{"formula": "α-cristobalite SiO2(101) with 4.9 single silanols per nm²", "case": "etch step (*O)2(*S)SiF + HF(g) + NH3(g) → (*O)(*S)SiF2 + *OH + NH3(g) (HF breaking the Si-O back bond, with NH3 as the proton's relay; S in place of one of the site's O neighbours), 1.63 nm² cell", "xc": "HSE06-D3(BJ)//r2SCAN+rVV10", "remark": "r2SCAN+rVV10 missed its lab check on barriers; a higher saddle may lie on the way; the saddle covers only a later part of the step", "activation barrier (from the adsorbed state) [eV]": 1.29, "transition-state energy (relative to the separated reactants) [eV]": -0.35}